compound; space group; functional; remark; surface energy [J/m2]
Zr4Mn3Fe3Si2(11-21) surface; P-6m2; r2SCAN; -; 2.09
InSb2Se3S3(001) surface; P2/m; r2SCAN+rVV10; -; 0.15
Hf4O5(130) surface; I4/m; r2SCAN; perhaps lowered by a distortion; 0.48
Li2Pd2Be(0001) surface; R-3m; r2SCAN; -; 0.72
Ti2TcFe(211) surface; P4/mmm; r2SCAN; -; 2.71
Cs6Pb5GaBr18(110) surface; P-1; r2SCAN+rVV10; -; 0.23
Sr8Hf3Ge5O24(100) surface; Pm-3m; r2SCAN; -; 1.21
Cr3BO6(120) surface; Pnma; r2SCAN; -; 1.86